DFT results

Q: What does r2SCAN molecular dynamics give for the recoil ejection of GeH from the surface of hydrogen-terminated germanium (111) surface with one H on each topmost atom (single trajectory, recoil energy 7.214 eV, whole GeH group kicked along the outward surface normal, 3 Ge–Ge bonds to the surface, group's Ge atom 1.55 Å below the topmost atom, 1.25 nm² cell, 0 K)?
A: The restoring force on GeH at 167.96 fs is 0.26 eV/Å.